DFT results

crystal, symmetry, system, method, remark, result
Ti3Ge2Si4, C222, -, GGA-PBEsol, -, density of states within about 0.4 eV of the Fermi level 0.441 states/eV per atom
NbMoS2Se2, P-6m2, "Cl(S), 1 out of 8", PBE+D3(BJ), -, density of states within about 0.4 eV of the Fermi level 0.331 states/eV per atom
TiMoS2Se2, P3m1, "neutral F(i), supercell of 24 atoms", DFT-LDA, -, density of states within about 0.4 eV of the Fermi level 0.230 states/eV per atom
ThCr2Si2-type BaRh2As2, -, -, GGA-PBEsol, -, density of states within about 0.4 eV of the Fermi level 0.650 states/eV per atom
PbSiGe2, P3m1, "neutral Ge vacancy (next to 1 Pb and 3 Si), 32-atom cell", LAK, -, density of states within about 0.4 eV of the Fermi level 0.259 states/eV per atom
ordered PtS0.5SeTe0.5, P3m1, -, r²SCAN, -, density of states within about 0.4 eV of the Fermi level 0.254 states/eV per atom
TiPd2Zn, P4/mmm, -, LAK, -, density of states within about 0.4 eV of the Fermi level 0.723 states/eV per atom
TaMoTe3Se, -, sheet, r²SCAN, doubtful, density of states within about 0.4 eV of the Fermi level 0.513 states/eV per atom
ordered Hf0.25Zr0.75, P6_3/mmc, -, revTPSS, -, density of states within about 0.4 eV of the Fermi level 0.997 states/eV per atom
Mo6PtAl, Pm-3, -, GGA-PBE, -, density of states within about 0.4 eV of the Fermi level 0.701 states/eV per atom
SrPb3, Pm-3m, -, WC, -, density of states within about 0.4 eV of the Fermi level 0.432 states/eV per atom
TiVCo6N2, Fm-3m, -, WC, -, density of states within about 0.4 eV of the Fermi level 1.039 states/eV per atom; spin polarisation near the Fermi level 10.23 %; largest spin moment on one atom 1.417 μB
HfZrN2, R-3m, -, r²SCAN, -, density of states within about 0.4 eV of the Fermi level 0.306 states/eV per atom
Cr3Si, Pm-3n, "neutral Cr-on-Si antisite, 32-atom cell", GGA-PBEsol, -, density of states within about 0.4 eV of the Fermi level 0.773 states/eV per atom
W3Mo2, Fmmm, "Nb substituting for W (next to 2 Mo and 6 W), 4.76% Nb", GGA-PBEsol, -, density of states within about 0.4 eV of the Fermi level 0.537 states/eV per atom
Hf2ZrCN2, Pm, -, optB88-vdW, -, density of states within about 0.4 eV of the Fermi level 0.267 states/eV per atom
ordered W0.5Mo0.5N, P3m1, -, GGA-PBE, -, density of states within about 0.4 eV of the Fermi level 0.697 states/eV per atom
RuCoAl2, Fm-3m, "neutral Al-on-Ru antisite, 32-atom cell", r²SCAN+rVV10, -, density of states within about 0.4 eV of the Fermi level 0.304 states/eV per atom
Ca2Au2Pb, P4/mbm, -, GGA-PBE, -, density of states within about 0.4 eV of the Fermi level 0.421 states/eV per atom
WHfSe2Te2, P-6m2, -, PBE+D3(BJ), -, density of states within about 0.4 eV of the Fermi level 0.498 states/eV per atom
TiSiGe, F222, -, GGA-PBE, -, density of states within about 0.4 eV of the Fermi level 0.366 states/eV per atom
Al2Cu, P-3m1, "neutral v(Cu), supercell of 27 atoms", DFT-LDA, -, density of states within about 0.4 eV of the Fermi level 0.275 states/eV per atom
ordered Hf0.5Ti0.5Si2, Amm2, -, optB88-vdW, -, density of states within about 0.4 eV of the Fermi level 0.271 states/eV per atom
PtNiSi2, Pmc2_1, "neutral v(Si) (next to 4 Ni, 2 Pt and 2 Si), supercell of 32 atoms", RPBE, -, density of states within about 0.4 eV of the Fermi level 0.257 states/eV per atom
Ni7Au, Fm-3m, "Zn(Au), 1 out of 4", DFT-LDA, -, density of states within about 0.4 eV of the Fermi level 1.521 states/eV per atom; largest spin moment on one atom 0.611 μB
GST124 (GeSb2Te4), R-3m, "neutral v(Sb), supercell of 28 atoms", SCAN, -, density of states within about 0.4 eV of the Fermi level 0.470 states/eV per atom
ordered Zr0.5Ti0.5Si, Pmc2_1, -, GGA-PBE, -, density of states within about 0.4 eV of the Fermi level 0.366 states/eV per atom
AuCuSb2, P-3m1, -, GGA-PBE, "doubtful: the k-mesh, or the interpolation on it, may be too coarse", density of states within about 0.4 eV of the Fermi level 0.388 states/eV per atom
PdInSn, P3m1, "neutral Sn-on-In antisite, 27-atom cell", GGA-PBE, -, density of states within about 0.4 eV of the Fermi level 0.397 states/eV per atom
Mo3ReS4Se4, Pm, -, PW91, -, density of states within about 0.4 eV of the Fermi level 0.241 states/eV per atom
CrB-type ZrNi, -, "W(Zr), 1 out of 12", GGA-PBE, -, density of states within about 0.4 eV of the Fermi level 0.899 states/eV per atom
ZrWCS, P-6m2, -, GGA-PBEsol, -, density of states within about 0.4 eV of the Fermi level 0.426 states/eV per atom